First-principles data

Compound & Case & Theory & Remark & Result \\
\hline
V_O in low-density a-InGaZnO$_4$ (5.53 g/cm³) & 168-atom sample no. 4 & HISS + transition-state theory with r²SCAN prefactors & a learned potential made the glass; not checked against measurements; corrected for the glass's own relaxation & log10 D$_0$ (cm²/s), q = +2, 100–400 °C -0.5 \\
V_O defect in amorphous In-Ga-Zn oxide, In/Ga/Zn = 1/1/4 & 156-atom sample no. 4 & r²SCAN + transition-state theory & a learned potential made the glass; not checked against measurements; corrected for the glass's own relaxation & log10 D$_0$ (cm²/s), q = +2, 100–400 °C -1.0 \\
a-In-Ga-Zn-O (In:Ga:Zn = 1:3:6) containing an H_i defect & 154-atom sample no. 2 & HSE06 (relaxed in HSE06) + transition-state theory with r²SCAN prefactors & a learned potential made the glass; the activation energy is too high, to judge by measurements & log10 D$_0$ (cm²/s), q = +1, 100–400 °C -0.5 \\
V_O defect in amorphous In-Ga-Zn oxide, In/Ga/Zn = 2/3/1 & 174-atom sample no. 2 & HISS + transition-state theory with r²SCAN prefactors & a learned potential made the glass; not checked against measurements; corrected for the glass's own relaxation & log10 D$_0$ (cm²/s), q = +2, 100–400 °C -0.7 \\